a learned potential (on structures that it relaxed and DFT didn't) run on InS in R3m, ion: In, by: interstitial, charge: 1, directions: 1 finished: migration barrier for interstitial In⁺ along the easiest path, by a learned potential = 0.41 eV